Simulation summary

ωB97X-D3(BJ) predicts that gaseous Mo(PF3)4⁺ (doublet, cation of: tetrakis(trifluorophosphine)molybdenum) has a charge on the Mo atom from Hirshfeld population analysis (HPA) of 0.31 e, a least positive Hirshfeld charge on one trifluorophosphine ligand of 0.16 e, a most positive Hirshfeld charge on one trifluorophosphine ligand of 0.18 e, a spin population (Hirshfeld) of the molybdenum atom of 0.78, a lowest Hirshfeld spin population on one trifluorophosphine ligand of 0.02 and a highest Hirshfeld spin population on one trifluorophosphine ligand of 0.09.

ωB97X-D3(BJ) gives gaseous MoO2⁺ (doublet, cation of: molybdenum dioxide) a charge on the Mo atom from Hirshfeld population analysis (HPA) of 1.36 e, a Hirshfeld (stockholder) charge of each O atom of -0.18 e, a spin population (Hirshfeld) of the molybdenum atom of 0.91 and a Hirshfeld spin on each O of 0.05.

ωB97X-D3(BJ) gives gaseous MoF4(NH2) (name: amidotetrafluoromolybdenum) a charge on the Mo atom from Hirshfeld population analysis (HPA) of 0.99 e, a min. signed Hirshfeld charge on one F atom of -0.28 e, a highest net charge on an individual fluorine atom from Hirshfeld population analysis of -0.22 e, a Hirshfeld group charge q(NH2) of the amido ligand of 0.01 e, a spin population (Hirshfeld) of the molybdenum atom of 0.80 and a minimum Hirshfeld spin population on any F atom of 0.01.

ωB97X-D3(BJ) predicts that gaseous Mo(allyl)(CO)⁻ (triplet, anion of: (allyl)(carbonyl)molybdenum) (remark: a ground state's spin is unsure) has a charge on the Mo atom from Hirshfeld population analysis (HPA) of -0.06 e, a Hirshfeld fragment charge q(allyl) of -0.50 e, a net Hirshfeld charge on coordinated CO of -0.43 e, a spin population (Hirshfeld) of the molybdenum atom of 1.86, a Hirshfeld spin population on the allyl ligand of 0.14 and a Hirshfeld Nα − Nβ for the carbonyl ligand of 0.00.

ωB97X-D3(BJ) gives gaseous MoCl5(NHMe2)⁻ (triplet, anion of: pentachloro(dimethylamine)molybdenum) a charge on the Mo atom from Hirshfeld population analysis (HPA) of 0.53 e, a min. signed Hirshfeld charge on one Cl atom of -0.36 e, a highest net charge on an individual chlorine atom from Hirshfeld population analysis of -0.27 e, a Hirshfeld charge on the dimethylamine ligand of 0.04 e, a spin population (Hirshfeld) of the molybdenum atom of 1.64 and a minimum Hirshfeld spin population on any Cl atom of 0.04.

ωB97X-D3(BJ) gives gaseous MoO2Cl2(NMe3)⁻ (doublet, anion of: dichlorodioxo(trimethylamine)molybdenum) a charge on the Mo atom from Hirshfeld population analysis (HPA) of 0.65 e, a Hirshfeld (stockholder) charge of each O atom of -0.46 e, a min. signed Hirshfeld charge on one Cl atom of -0.41 e, a highest net charge on an individual chlorine atom from Hirshfeld population analysis of -0.35 e, a Hirshfeld charge on the trimethylamine ligand of 0.02 e and a spin population (Hirshfeld) of the molybdenum atom of 0.75.

ωB97X-D3(BJ) predicts that gaseous Mo(CO)(PMe3)⁻ (doublet, anion of: carbonyl(trimethylphosphine)molybdenum) (remark: a ground state's spin is unsure) has a charge on the Mo atom from Hirshfeld population analysis (HPA) of -0.41 e, a net Hirshfeld charge on coordinated CO of -0.53 e, a Hirshfeld charge on the trimethylphosphine ligand of -0.06 e, a spin population (Hirshfeld) of the molybdenum atom of 0.95, a Hirshfeld Nα − Nβ for the carbonyl ligand of -0.07 and a spin population on PMe₃ (Hirshfeld) of 0.12.

ωB97X-D3(BJ) predicts that gaseous Mo(OH)3 (name: trihydroxomolybdenum) has a charge on the Mo atom from Hirshfeld population analysis (HPA) of 0.69 e, a Hirshfeld group charge of each hydroxido ligand of -0.23 e, a spin population (Hirshfeld) of the molybdenum atom of 2.72 and a Hirshfeld spin density on each hydroxide ligand of 0.09.